According to HSE06+rVV10 on r2SCAN+rVV10 geometries, single Zn atom on suspended single-layer 1H-WS₂ with one V_S in the top face (remark: not checked against measurements) has a barrier to pass through the sheet from where it lands (from above) of 5.84 eV and a barrier to pass through the sheet from where it lands (from below) of 5.27 eV.

At the transition-state theory on HSE06//r2SCAN+rVV10 with r2SCAN+rVV10's prefactor level, a single Co adatom on bare AlN(10-10) (remark: the same calculation in r2SCAN+rVV10 missed its lab check on barriers; functionals disagree on its spin) shows a rate per path of hopping in the easiest direction (25 °C) of 17000 s⁻¹, a rate per path of hopping in the easiest direction (100 °C) of 740000 s⁻¹, a rate per path of hopping in the easiest direction (250 °C) of 5.5e+07 s⁻¹ and a rate per path of hopping in the easiest direction (400 °C) of 6.1e+08 s⁻¹.

At the r2SCAN on HSE06 geometries level, the (In_Hf + V_O) complex in monoclinic HfO₂ in P2₁/c, monoclinic (charge +2, spin 1/2, on the O site with 3 Hf at a mean 2.08 Å, about C1 symmetry, nucleus: Hf with 7 O at 2.06 to 2.24 Å, 3.38 Å from the atom with the most spin) shows a net spin on the atom (in its Voronoi cell) of -0.003 electrons.

According to rev-vdW-DF2//r2SCAN+rVV10, pyridine adsorbed on bare InP(110) (intact molecule, surface coverage 0.68 nm^-2) (remark: the same calculation in r2SCAN+rVV10 missed its lab check) has an adsorption energy (negative if bound) of -1.13 eV.

At the ωB97M-V//ωB97X-D3(BJ) level, the gas-phase dissociative ionization e⁻ + WOF4(OMe2) → WF4(OMe2) + O⁺ + 2 e⁻ (remark: not checked against measurements) shows a thermochemical threshold energy at 0 K of 20.97 eV.

At the rev-vdW-DF2 level, V₃Al in Pm3̄n, cubic (remark: has imaginary modes) shows a highest phonon frequency, without LO-TO splitting of 351 cm-1, a zero-point energy of 0.035 eV/atom and a vibrational entropy at 298 K per mole of formula units of 129.1 J/(mol K).

According to r2SCAN ΔSCF on r2SCAN+rVV10 geometries, an N atom (in C8H25N4Sn; bonded to 2 C and Sn; accepting an H bond from O) of reacted Sn(NMe2)4 (turned into C8H25N4Sn (with H from the slab, on O)) on SiO₂ (amorphous, 4.1 surface OH per nm²) (surface coverage 0.69 nm⁻²) (remark: its lab check passed, but had no case like this; one small patch, and a learned potential made the glass; the surface is metastable, as it has a lower form; other products may be lower) has a core-level N 1s binding energy (from the vacuum level of the adsorbate-free surface, calibrated to one measured line) of 404.37 eV.

At the r2SCAN+rVV10 level, Hf₀.₅Zr₀.₅O₂:Al (Pca2₁, 6.25% cation-site substitution, 1.56% of O sites vacant for charge balance) (film orientation (111), biaxial strain -1%, one Hf₁₅Zr₁₅Al₂O₆₃ SQS, switching path: uniform, via Pbcm, oxygen through the cation planes) shows a mean travel of the anions relative to the cations of 0.746 Å and an effective charge of an anion over its travel of -2.02 e.

At the transition-state theory on optB88-vdW//r2SCAN+rVV10 (no better than guessing on published processes) level, the initial uptake of RuO4 after the inhibitor trimethoxy(propyl)silane (100 Pa; a layer with a one-molecule gap in each cell wherever it stays) on pristine TiN(100) compared to amorphous Si₃N₄ bearing NH₂ (4.3 nm⁻²) and NH (4.3 nm⁻²) (at 10 Pa precursor) (remark: r2SCAN+rVV10 missed its lab check on sticking probabilities; first steps on ideal surfaces, not a film's selectivity; one patch of a glass that a learned potential made; the slab has a lower form; this approach missed its lab check on selectivity) shows a log10 of the uptake rate on TiN(100) over that on Si3N4 (150 °C) of 7.9 and a log10 of the uptake rate on TiN(100) over that on Si3N4 (250 °C) of 7.3.

At the one-shot HSE06 on r2SCAN+rVV10 orbitals and geometries level, an unsupported 4-cation-layer slab model of the rutile (P42/mnm) TiO₂ (110) surface ((2×1) cell, 5 H₂O(ads)/38 Å² on each side) (remark: not checked against measurements; some molecules are loosely bound and turn easily; sensitive to the arrangement of H; one-shot gaps come out too wide in this compound; the k-mesh can miss a band edge) shows an electron affinity (from the bulk band edge, mean of both faces) of 3.51 eV.

According to PBEsol on HSE06 geometries, the (N_O + Sn_Ga) complex in InGaZnO₄ in P2/m, monoclinic (Ga and Zn ordered in rows, charge +1, spin 1/2, on the O site with 2 Ga and 2 Zn at a mean 2.03 Å, about C1 symmetry, nucleus: Sn with 4 O at 1.96 to 2.14 Å and 1 N at 2.03 Å, part of the defect, 2.03 Å from the atom with the most spin) has a net spin on the atom (in its Voronoi cell) of -0.005 electrons.

At the LAK on r2SCAN geometries level, an O atom (neighbours Ga at 1.90 Å (which has 3 O), Zn at 2.02 Å (4 O), In at 2.21 Å (6 O), In at 2.22 Å (6 O); 2.51 Å from the defect) at an O vacancy (charge +1; the missing O was bonded to 1 In and 2 Ga; nearest metals Ga at 1.8 Å, In at 2.0 Å, Ga at 2.2 Å, Zn at 3.4 Å and In at 3.6 Å) in amorphous In-Ga-Zn oxide (In:Ga:Zn = 2:1:1) (remark: a learned potential made the glass; this form is never the stable one in HSE06) shows a net s spin on the atom (in its PAW sphere) of 0.005 electrons and a net p spin on the atom (in its PAW sphere) of 0.043 electrons.

According to HISS, regular O atom near the a-SiO₂/a-InGaZnO₄ interface (0.8 Å into the amorphous InGaZnO4 from interface 1, total charge +1, reaction: O-H → H on another O, sought towards the channel's middle) (remark: one path at one site in one model; may include a change elsewhere in the stack; not checked against measurements) has a forward barrier of 1.27 eV, a reverse barrier of 0.41 eV and a reaction energy (final less initial state) of 0.87 eV.

According to a collision-limit estimate on r2SCAN-D4//PBE0-D3(BJ), the gas-phase reaction BiMe2Br → BiMe2 + Br (remark: not checked against measurements) has a log10 of an upper bound on the high-pressure rate constant in s⁻¹ (200 °C) of -14.8, a log10 of an upper bound on the high-pressure rate constant in s⁻¹ (300 °C) of -9.5 and a log10 of an upper bound on the high-pressure rate constant in s⁻¹ (400 °C) of -5.7.

According to r2SCAN+rVV10, the clean Al(100) surface after uptake of 18.9 F atoms/nm² (1.27 nm² surface cell) (remark: a rebuilt layer, which a real surface needn't reach) has a mean Bader charge (added F bonded to 2 Al, with at least one of those over 0.6 Å above it) of -0.92 e and a mean F-Al bond length (added F bonded to 2 Al, with at least one of those over 0.6 Å above it) of 1.826 Å.

At the r2SCAN+rVV10 level, the band of the antisymmetric C-H stretch of CH3 bonded to N (the 2nd highest in wavenumber of 3 such; one mode per cell) at the reacting site after the step N-H* + HfCp(NMe2)3 → N-Hf(C5H5)(NMe2)2* + HNMe2 on β-Si₃N₄(0001) with surface densities of 6.0 nm⁻² for NH₂ and 6.0 nm⁻² for NH (cell area 1.5 nm²) (remark: the product may have lower forms) shows a mean length of the stretching bonds of 1.095 Å and a Cartesian force constant between the bond's two atoms (along the bond) of 29.0 eV/Å².

At the r2SCAN+rVV10 level, tantalum substituted on the hafnium site at the 180° domain wall on (010) in ferroelectric Pca2_1 Hf₀.₅Zr₀.₅O₂ (tetragonal pattern preserved, polar layers aligned, layered cation ordering alternating along c, charge state +1, defect at (0, 0, 0) in the nonpolar parent cell, one defect per 53 Å² of wall area, wall motion with O remaining inside its cation tetrahedron) (remark: not checked against measurements; uncorrected for its images' field, which can attract the wall) shows a barrier for the wall to step through the defect (easier direction) of 0.282 eV, a barrier for the wall to step through the defect (harder direction) of 0.340 eV, a highest overall climb for the wall to pass the defect (easier direction) of 0.346 eV and a highest overall climb for the wall to pass the defect (harder direction) of 0.346 eV.

According to DFT-LDA, perovskite-type CaTiO₃ ((111) film clamped to the lattice of SrRuO3, space group Pc) (remark: not checked against measurements) has a strain energy relative to the stress-free cell of 65.2 meV per formula unit, a mean in-plane stress (positive if tensile) of 7.5 GPa and an imposed biaxial strain (positive if tensile) of 2.58 %.

According to r²SCAN, F_O in amorphous In-Ga-Zn-O (In:Ga:Zn = 1:4:1) (charge -1, as a fluoride ion, with two electrons trapped near it, with F bonded to Ga at 1.92 Å, Zn at 2.08 Å) (remark: a learned potential made the glass; the ion has left its site, so it's more like an interstitial near a neutral vacancy) has a highest harmonic wavenumber of the defect's atoms, with the host held of 415 cm-1 and a Bader charge of that F of -0.80 e.

According to scalar-relativistic r2SCAN, an isolated neutral Fe–Tl atom pair (lab energies for Fe on stationary Tl, classical scattering off the repulsive wall of the lowest electronic state found) (remark: not checked against measurements) has a nuclear stopping cross section (at 127 eV) of 203 eV Å², a nuclear stopping cross section (at 382 eV) of 381 eV Å², a nuclear stopping cross section (at 1273 eV) of 705 eV Å² and a nuclear stopping cross section (at 3820 eV) of 1170 eV Å².

At the a mean-field microkinetic model on RPBE//rev-vdW-DF2 (worse than guessing on published processes) level, Ru growth on Ru(0001) by thermal ALD with alternating pulses of Ru(acac)3 and CH₃OH (doses: 10 Pa for 2 s then 100 Pa for 10 s, with 5 s purges, acac: acetylacetonate) (remark: this model missed its lab check; the model has no sink for the precursor's carbon, so any that stays limits growth; no growth of Ru; that may be false, as this functional puts deposition too far uphill) shows a net Ru growth per cycle (100 °C) of 0.00 atoms/nm², a net Ru growth per cycle (200 °C) of 0.00 atoms/nm², a net Ru growth per cycle (300 °C) of 0.00 atoms/nm² and a net Ru growth per cycle (400 °C) of 0.00 atoms/nm².

At the ωB97X-D3(BJ) level, gaseous Hf(Si(OH)3)CpCl2 shows a dipole moment of 2.42 D.

At the rev-vdW-DF2 level, SiF₂* ⟶ SiF* + F* at the Si-terminated (011) facet of IrSi (lattice constants b < a < c) (remark: this method missed its lab check) shows an activation barrier from the adsorbed reactant of 0.45 eV and an energy of the transition state relative to the gas-phase reactant of -2.38 eV.

According to r2SCAN+rVV10 with HSE06 band edges, B on P's site in In4AsP3 in P-43m (an ordered alloy) (remark: a further charge may be stable) has a highest stable charge of 0.00 e and a lowest stable charge of -2 e.